Computed values

V_O defect in the vicinity of the interface between Al2O3 and the In-terminated (001) surface of InP, 3.3 Å into the amorphous Al2O3 from interface 2, the lower cation-terminated (001) face of InP against Al2O3, at a site bonded to 3 Al by r2SCAN meta-GGA (remark: one site in one model; a metastable level in HSE06; the same calculation in HSE06 missed its lab check) -> +1/0 trap level above the InP valence band edge 0.74 eV